formula & space group & system & functional & remark & E_form [eV per atom] \\
\hline
NbPt6Sn & P4/mmm & - & MACE-MPA-0 (machine-learned potential) & - & -0.51 \\
TaTi2 & P63/mmc & - & MACE-MPA-0 (machine-learned potential) & doubtful: it relaxed to a cell whose proportions differ from the given one's by over 8% & 0.19 \\
ordered Sn0.2Ge0.8S0.4Te0.6 & I4mm & - & PBEsol & - & -0.11 \\
Ti3Ru3C4 & P3m1 & - & optPBE-vdW & - & -0.04 \\
Sc4NO3 & Pm-3m & - & LDA & - & -3.20 \\
HfSnS4 & C2/m & - & LDA & - & -1.19 \\
V6CrMn & Cmmm & - & PET-OMat-S (machine-learned potential) & - & -0.11 \\
Li2Ta2Se3S & P3m1 & - & PET-OMat-S (machine-learned potential) & - & -1.07 \\
NbCo2Si & Fm-3m & - & r²SCAN & - & -0.39 \\
KZr3O6 & Cm & - & r²SCAN & - & -3.24 \\
MnCoHfSi2 & I-4m2 & - & LDA & - & -0.69 \\
RuNi6Cu & P4/mmm & - & HSE06 & - & 0.01 \\
C18H10Cl2P2O4 & P2_1/c & - & r²SCAN+D3(BJ) & - & -0.18 \\
Tl2TeCl4Br2 & I4/mmm & - & r²SCAN & - & -0.91 \\
Pt2PdNi4 & C2/m & spins ferromagnetic & BEEF-vdW & doubtful: it includes the strain energy of another functional's geometry & 0.01 \\
ordered Sn0.25Si0.75Te2 & C2 & - & MACE-MPA-0 (machine-learned potential) & - & -0.07 \\